DFT results

Calculations on SnSi$_5$C$_6$ in P31m, no. 157 with PET-MAD-S 1.6 (machine-learned potential) yield a polycrystalline shear modulus in the Voigt-Reuss-Hill approximation of 157.8 GPa, a polycrystalline Young's modulus (Hill) of 374.1 GPa, an elastic stiffness c11 of 434.2 GPa, an elastic stiffness c12 of 106.7 GPa, an elastic stiffness c13 of 58.50 GPa and an elastic stiffness c33 of 469.4 GPa.
With PET-OMAD-S (machine-learned potential), we obtain for Ti$_6$InBi in Pm$\bar{3}$, no. 200 a polycrystalline shear modulus in the Voigt-Reuss-Hill approximation of 28.67 GPa, a polycrystalline Young's modulus (Hill) of 78.96 GPa, an elastic stiffness c11 of 183.6 GPa, an elastic stiffness c12 of 68.58 GPa, an elastic stiffness c44 of 17.27 GPa and a ν$_H$ of 0.377.
With DFT (PBEsol), we obtain for In$_3$AlGa$_2$Sb$_6$ in P31m, no. 157 a polycrystalline shear modulus in the Voigt-Reuss-Hill approximation of 23.51 GPa, a polycrystalline Young's modulus (Hill) of 60.31 GPa, a highest Γ-point phonon frequency of the simulation cell of 288.8 cm^-1, an enthalpy of mixing ΔH$_{mix}$ from the P3m1 end members InGaSb$_2$ and InAlSb$_2$ of 1.307 meV atom⁻¹, a ν$_H$ of 0.282 and an empirically estimated Vickers hardness of 3.550 GPa.
With PET-OMat-S (machine-learned potential), we obtain for MgTlInCl$_4$ in Cm, no. 8 a polycrystalline shear modulus in the Voigt-Reuss-Hill approximation of 6.11 GPa, a polycrystalline Young's modulus (Hill) of 15.09 GPa, a highest Γ-point phonon frequency of the simulation cell of 277.7 cm^-1, an enthalpy of mixing ΔH$_{mix}$ from the C2/m end members MgTl$_2$Cl$_4$ and MgIn$_2$Cl$_4$ of 1.797 meV atom⁻¹, a ν$_H$ of 0.235 and an isotropic aggregate V$_P$ of 2.097 km/s.
With r2SCAN meta-GGA, we obtain for BaMg$_2$As$_2$ in Fddd, no. 70 a polycrystalline shear modulus in the Voigt-Reuss-Hill approximation of 22.38 GPa, a polycrystalline Young's modulus (Hill) of 58.14 GPa, a ν$_H$ of 0.299, an isotropic aggregate V$_P$ of 4.377 km/s and a transverse wave speed c$_T$ in a polycrystalline solid of 2.344 km/s.
Calculations on NbPt$_3$ in Pm$\bar{3}$m, no. 221 with PET-OMAD-S (machine-learned potential) yield a polycrystalline shear modulus in the Voigt-Reuss-Hill approximation of 76.47 GPa, a polycrystalline Young's modulus (Hill) of 207.9 GPa, an elastic stiffness c11 of 321.6 GPa, an elastic stiffness c12 of 209.4 GPa, an elastic stiffness c44 of 94.06 GPa and a ν$_H$ of 0.360.
With rVV10, we obtain for ordered Sn$_{0.75}$Ge$_{0.25}$S$_{0.5}$Se$_{1.5}$ in P3m1, no. 156 a polycrystalline shear modulus in the Voigt-Reuss-Hill approximation of 15.68 GPa, a polycrystalline Young's modulus (Hill) of 41.05 GPa, an elastic stiffness c11 of 94.74 GPa, an elastic stiffness c12 of 33.83 GPa, an elastic stiffness c13 of 21.11 GPa and an elastic stiffness c33 of 32.31 GPa.
With DFT (PBEsol), we obtain for InGa$_5$As$_6$ in R3, no. 146 a polycrystalline shear modulus in the Voigt-Reuss-Hill approximation of 38.70 GPa, a polycrystalline Young's modulus (Hill) of 97.18 GPa, an elastic stiffness c11 of 123.3 GPa, an elastic stiffness c12 of 44.25 GPa and an elastic stiffness c13 of 29.35 GPa.
With PET-OMat-S (machine-learned potential), we obtain for LaZr3 in P4/mmm a polycrystalline shear modulus in the Voigt-Reuss-Hill approximation of 23.46 GPa, a polycrystalline Young's modulus (Hill) of 62.04 GPa, an elastic stiffness c11 of 98.25 GPa, an elastic stiffness c12 of 29.47 GPa, an elastic stiffness c13 of 48.42 GPa and an elastic stiffness c33 of 74.01 GPa.
Calculations on BeCdZn$_2$S$_4$ in R3m, no. 160 with MACE-MPA-0 (machine-learned potential) yield a polycrystalline shear modulus in the Voigt-Reuss-Hill approximation of 27.67 GPa, a polycrystalline Young's modulus (Hill) of 73.00 GPa, an elastic stiffness c11 of 105.9 GPa, an elastic stiffness c12 of 46.62 GPa, an elastic stiffness c13 of 40.37 GPa and an elastic stiffness c33 of 142.5 GPa.
With DFT (PBEsol), we obtain for ordered Mg$_{0.2}$Hg$_{0.8}$Se in I$\bar{4}$m2, no. 119 a polycrystalline shear modulus in the Voigt-Reuss-Hill approximation of 14.15 GPa, a polycrystalline Young's modulus (Hill) of 38.81 GPa, an elastic stiffness c11 of 75.45 GPa, an elastic stiffness c12 of 32.28 GPa, an elastic stiffness c13 of 44.91 GPa and an elastic stiffness c33 of 58.22 GPa.
With PET-OMAD-S (machine-learned potential), we obtain for BaIrZnIn in R3m, no. 160 a polycrystalline shear modulus in the Voigt-Reuss-Hill approximation of 16.06 GPa, a polycrystalline Young's modulus (Hill) of 43.89 GPa, an elastic stiffness c11 of 92.51 GPa, an elastic stiffness c12 of 60.34 GPa, an elastic stiffness c13 of 34.76 GPa and an elastic stiffness c33 of 66.65 GPa.
With PET-OMAD-S (machine-learned potential), we obtain for TiNb$_2$CN$_2$ in P$\bar{3}$m1, no. 164 a polycrystalline shear modulus in the Voigt-Reuss-Hill approximation of 132.9 GPa, a polycrystalline Young's modulus (Hill) of 343.8 GPa, an elastic stiffness c11 of 437.0 GPa, an elastic stiffness c12 of 165.0 GPa, an elastic stiffness c13 of 220.6 GPa and an elastic stiffness c33 of 404.6 GPa.
Calculations on AgIn$_2$AsTe$_2$ in I$\bar{4}$m2, no. 119 with DFT (PBEsol) yield a polycrystalline shear modulus in the Voigt-Reuss-Hill approximation of 16.98 GPa, a polycrystalline Young's modulus (Hill) of 45.54 GPa, an elastic stiffness c11 of 74.25 GPa, an elastic stiffness c12 of 28.42 GPa, an elastic stiffness c13 of 40.58 GPa and an elastic stiffness c33 of 62.88 GPa.
With SevenNet-l3i5 (machine-learned potential), we obtain for HfYB$_4$ in Pmmm, no. 47 a polycrystalline shear modulus in the Voigt-Reuss-Hill approximation of 147.8 GPa, a polycrystalline Young's modulus (Hill) of 359.0 GPa, a ν$_H$ of 0.214, an isotropic aggregate V$_P$ of 7.186 km/s, a transverse wave speed c$_T$ in a polycrystalline solid of 4.332 km/s and an elastic Debye temperature θ$_D$ of 642.9 K.
With PET-OMAD-S (machine-learned potential), we obtain for Zr$_2$Nb$_2$Zn in I4/mmm, no. 139 a polycrystalline shear modulus in the Voigt-Reuss-Hill approximation of 28.76 GPa, a polycrystalline Young's modulus (Hill) of 79.44 GPa, an elastic stiffness c11 of 152.7 GPa, an elastic stiffness c12 of 98.47 GPa, an elastic stiffness c13 of 94.69 GPa and an elastic stiffness c33 of 126.9 GPa.
Calculations on Ta2FeCoPt4 in Cmmm with PET-OMat-S (machine-learned potential) yield a polycrystalline shear modulus in the Voigt-Reuss-Hill approximation of 112.4 GPa, a polycrystalline Young's modulus (Hill) of 287.5 GPa, a ν$_H$ of 0.278, an isotropic aggregate V$_P$ of 4.564 km/s, a transverse wave speed c$_T$ in a polycrystalline solid of 2.529 km/s and an elastic Debye temperature θ$_D$ of 341.3 K.
Calculations on ZnTa$_2$O$_6$ in C2/m, no. 12 with MACE-MPA-0 (machine-learned potential) yield a polycrystalline shear modulus in the Voigt-Reuss-Hill approximation of 37.14 GPa, a polycrystalline Young's modulus (Hill) of 99.86 GPa, a ν$_H$ of 0.344, an isotropic aggregate V$_P$ of 4.532 km/s, a transverse wave speed c$_T$ in a polycrystalline solid of 2.208 km/s and an elastic Debye temperature θ$_D$ of 316.8 K.
Calculations on ZrAlC$_2$ in P4/mmm, no. 123 with PET-OMat-S (machine-learned potential) yield a polycrystalline shear modulus in the Voigt-Reuss-Hill approximation of 108.3 GPa, a polycrystalline Young's modulus (Hill) of 271.0 GPa, an elastic stiffness c11 of 374.6 GPa, an elastic stiffness c12 of 90.68 GPa, an elastic stiffness c13 of 101.5 GPa and an elastic stiffness c33 of 304.2 GPa.
Calculations on RuCu$_3$ in Cmmm, no. 65 with PET-MAD-S 1.6 (machine-learned potential) yield a polycrystalline shear modulus in the Voigt-Reuss-Hill approximation of 70.88 GPa, a polycrystalline Young's modulus (Hill) of 186.3 GPa, a ν$_H$ of 0.314, an isotropic aggregate V$_P$ of 5.137 km/s, a transverse wave speed c$_T$ in a polycrystalline solid of 2.674 km/s and an elastic Debye temperature θ$_D$ of 386.8 K.
Calculations on V$_2$Al$_3$ in P4/m, no. 83 with PET-MAD-S 1.6 (machine-learned potential) yield a polycrystalline shear modulus in the Voigt-Reuss-Hill approximation of 67.55 GPa, a polycrystalline Young's modulus (Hill) of 172.2 GPa, an elastic stiffness c11 of 220.1 GPa, an elastic stiffness c12 of 73.52 GPa, an elastic stiffness c13 of 91.50 GPa and an elastic stiffness c33 of 193.6 GPa.
Calculations on AgCuTlInSe$_4$ in I$\bar{4}$, no. 82 with DFT (PBEsol) yield a polycrystalline shear modulus in the Voigt-Reuss-Hill approximation of 16.51 GPa, a polycrystalline Young's modulus (Hill) of 45.07 GPa, a highest Γ-point phonon frequency of the simulation cell of 208.7 cm^-1, an enthalpy of mixing ΔH$_{mix}$ from the I$\bar{4}$2m end members AgCuIn$_2$Se$_4$ and AgCuTl$_2$Se$_4$ of 0.634 meV atom⁻¹, a ν$_H$ of 0.365 and an isotropic aggregate V$_P$ of 3.480 km/s.
With Stillinger-Weber (force field), we obtain for ordered Hg$_{0.2}$Zn$_{0.8}$Te in R3m, no. 160 a polycrystalline shear modulus in the Voigt-Reuss-Hill approximation of 18.71 GPa, a polycrystalline Young's modulus (Hill) of 49.87 GPa, an elastic stiffness c11 of 78.78 GPa, an elastic stiffness c12 of 37.88 GPa, an elastic stiffness c13 of 34.43 GPa and an elastic stiffness c33 of 76.10 GPa.
Calculations on TaPd$_2$Ga in P4/mmm, no. 123 with MACE-MPA-0 (machine-learned potential) yield a polycrystalline shear modulus in the Voigt-Reuss-Hill approximation of 58.70 GPa, a polycrystalline Young's modulus (Hill) of 157.7 GPa, an elastic stiffness c11 of 239.3 GPa, an elastic stiffness c12 of 125.0 GPa, an elastic stiffness c13 of 137.2 GPa and an elastic stiffness c33 of 234.2 GPa.
Calculations on InAlGaP$_3$ in Cc, no. 9 with PET-OMAD-S (machine-learned potential) yield a polycrystalline shear modulus in the Voigt-Reuss-Hill approximation of 36.96 GPa, a polycrystalline Young's modulus (Hill) of 95.20 GPa, a highest Γ-point phonon frequency of the simulation cell of 425.7 cm^-1, an enthalpy of mixing ΔH$_{mix}$ from the Cc end members InAl$_2$P$_3$ and InGa$_2$P$_3$ of 1.770 meV atom⁻¹, a ν$_H$ of 0.288 and an empirically estimated Vickers hardness of 5.582 GPa.
Calculations on Hg$_2$PbGeP$_4$ in I$\bar{4}$, no. 82 with PET-OMat-S (machine-learned potential) yield a polycrystalline shear modulus in the Voigt-Reuss-Hill approximation of 26.25 GPa, a polycrystalline Young's modulus (Hill) of 68.05 GPa, an elastic stiffness c11 of 78.32 GPa, an elastic stiffness c12 of 44.34 GPa, an elastic stiffness c13 of 44.96 GPa and an elastic stiffness c33 of 76.22 GPa.
Calculations on NaCuHgGeSSe3 in P1 with DFT (PBEsol) yield a polycrystalline shear modulus in the Voigt-Reuss-Hill approximation of 13.54 GPa, a polycrystalline Young's modulus (Hill) of 36.78 GPa, a ν$_H$ of 0.358, an isotropic aggregate V$_P$ of 3.385 km/s, a transverse wave speed c$_T$ in a polycrystalline solid of 1.590 km/s and an elastic Debye temperature θ$_D$ of 183.8 K.
Calculations on Ni$_4$AuIn$_3$ in P4/mmm, no. 123 with SevenNet-l3i5 (machine-learned potential) (remark: doubtful: it relaxed to a cell whose proportions differ from the given one's by over 8%) yield a polycrystalline shear modulus in the Voigt-Reuss-Hill approximation of 19.76 GPa, a polycrystalline Young's modulus (Hill) of 56.55 GPa, an elastic stiffness c11 of 183.2 GPa, an elastic stiffness c12 of 101.2 GPa, an elastic stiffness c13 of 134.1 GPa and an elastic stiffness c33 of 134.6 GPa.
Calculations on LaSF in P-6m2 with DFT (PBEsol) yield a polycrystalline shear modulus in the Voigt-Reuss-Hill approximation of 43.95 GPa, a polycrystalline Young's modulus (Hill) of 114.4 GPa, an elastic stiffness c11 of 191.8 GPa, an elastic stiffness c12 of 111.9 GPa and an elastic stiffness c13 of 33.78 GPa.
With BEEF-vdW, we obtain for AgAl$_2$AsSe$_2$ in I$\bar{4}$m2, no. 119 a polycrystalline shear modulus in the Voigt-Reuss-Hill approximation of 20.66 GPa, a polycrystalline Young's modulus (Hill) of 54.86 GPa, an elastic stiffness c11 of 95.34 GPa, an elastic stiffness c12 of 22.15 GPa and an elastic stiffness c13 of 41.46 GPa.
Calculations on NaGeSb in R3m, no. 160 with SevenNet-l3i5+D3(BJ) (machine-learned potential) (remark: doubtful: it relaxed to a cell whose proportions differ from the given one's by over 8%) yield a polycrystalline shear modulus in the Voigt-Reuss-Hill approximation of 11.77 GPa, a polycrystalline Young's modulus (Hill) of 30.60 GPa, an elastic stiffness c11 of 44.96 GPa, an elastic stiffness c12 of 21.60 GPa, an elastic stiffness c13 of 14.97 GPa and an elastic stiffness c33 of 38.25 GPa.
Calculations on Rb2Na2MgZn3P4 in Fmm2 with PET-OMAD-S (machine-learned potential) yield a polycrystalline shear modulus in the Voigt-Reuss-Hill approximation of 15.21 GPa, a polycrystalline Young's modulus (Hill) of 38.02 GPa, a highest Γ-point phonon frequency of the simulation cell of 343.3 cm^-1, a ν$_H$ of 0.249, an isotropic aggregate V$_P$ of 3.665 km/s and a transverse wave speed c$_T$ in a polycrystalline solid of 2.118 km/s.